DFT results

O adsorbed on monolayer Fe on Mo(110) / r2SCAN (VASP) / O adsorption energy at 1/4 ML coverage -3.65 eV / differential adsorption energy of oxygen on going from 1/4 to 1/2 monolayer -2.79 eV / differential O adsorption energy from 1/2 to 1 ML -2.00 eV / ν<sub>⊥</sub>(O) at 1/4 ML 438 cm^-1
oxygen on the (111) face of rhodium / HSE06 (our DFT code, free layers: 2, k points: 12, layers: 4, vacuum ang: 18) / O adsorption energy at 1/4 ML coverage -1.82 eV / differential adsorption energy of oxygen on going from 1/4 to 1/2 monolayer -1.57 eV / differential O adsorption energy from 1/2 to 1 ML -0.902 eV / Δφ(θ = 1/4 ML) 0.94 eV
O adsorbed on monolayer Fe on Co(0001) / BEEF-vdW (Quantum ESPRESSO) / O adsorption energy at 1/4 ML coverage -3.23 eV / differential adsorption energy of oxygen on going from 1/4 to 1/2 monolayer -2.18 eV / differential O adsorption energy from 1/2 to 1 ML -1.41 eV / Δφ(θ = 1/4 ML) 0.51 eV / ν<sub>⊥</sub>(O) at 1/4 ML 508 cm^-1
oxygen on Pt(111) at -1.3% strain / BEEF-vdW (Quantum ESPRESSO, free layers: 2, k points: 12, layers: 4) / O adsorption energy at 1/4 ML coverage -0.863 eV / differential adsorption energy of oxygen on going from 1/4 to 1/2 monolayer -0.294 eV / differential O adsorption energy from 1/2 to 1 ML 0.829 eV / ν<sub>⊥</sub>(O) at 1/4 ML 450 cm^-1